{"formula": "Ni3P (trinickel phosphide)", "sg": "I-4", "xc": "DFT (r2SCAN)", "spin polarisation of the current, negative for the minority spin [%]": 0.0, "lowest plasma frequency of any direction [eV]": 2.04, "highest plasma frequency of any direction [eV]": 3.49, "resistivity times mean free path [10⁻¹⁶ Ω m²]": 17.4, "resistivity times mean free path, along the best axis [10⁻¹⁶ Ω m²]": 10.2, "resistivity times mean free path, along the worst axis [10⁻¹⁶ Ω m²]": 26.9}